MnTiSb2 in P-3m1, on the lattice of MnHfSb2 by r2SCAN -> K_0 52 GPa
CaLaAuCd in F-43m by PET-OMAD-S (machine-learned potential) -> K_0 55 GPa